First-principles data

Task: estimate the LDA result for the (10-10) surface of LiAuH2 [R-3m] (9.1 Å film).
Answer: VBM depth below vacuum 4.61 eV

Task: estimate the r2SCAN result for the (010) surface of TaNbP2 [Pc] (14.1 Å film).
Answer: VBM depth below vacuum 4.07 eV

Task: estimate the r2SCAN result for the (010) surface of Gd2OS2 [P21/c] (10.4 Å film).
Answer: VBM depth below vacuum 5.83 eV

Task: estimate the r2SCAN result for a trigonal Tl2CrF6(11-20) slab [P-3m1, trigonal] (thickness t = 8.7 Å).
Answer: VBM depth below vacuum 6.95 eV

Q: What does HSE06 give for a hexagonal CaHgO2(11-20) slab [P63/mmc, hexagonal] (thickness t = 7.1 Å)?
A: The VBM depth below vacuum is 5.76 eV.

Task: estimate the HSE06 result for a tetragonal BaAl2S4(100) slab [I422, tetragonal] (thickness t = 11.5 Å).
Answer: VBM depth below vacuum 6.83 eV

Task: estimate the r2SCAN result for a monoclinic PbHfO3(010) slab [P21/m, monoclinic] (thickness t = 5.1 Å).
Answer: VBM depth below vacuum 5.73 eV

Q: What does LDA give for a 2D sheet of rhombohedral AlPSe3 [R3, rhombohedral] (4-layer stack) (remark: doubtful)?
A: The VBM depth below vacuum is 4.34 eV.

Task: estimate the HISS result for a monoclinic Ba2CN2I2(010) slab [C2/m, monoclinic] (thickness t = 9.5 Å).
Answer: VBM depth below vacuum 5.95 eV

Q: What does HSE06 give for the (110) surface of Mg3BN3 [P4/mmm] (4.4 Å film)?
A: The VBM depth below vacuum is 4.78 eV.

Q: What does HISS+SOC give for a tetragonal Cs2CdGeTe4(100) slab [I-42m, tetragonal] (thickness t = 9.0 Å)?
A: The VBM depth below vacuum is 5.66 eV.

Task: estimate the r2SCAN+rVV10 result for a 2D sheet of rhombohedral MnPt3O8 [R-3m, rhombohedral] (2-layer stack) (remark: not the ground state).
Answer: VBM depth below vacuum 7.47 eV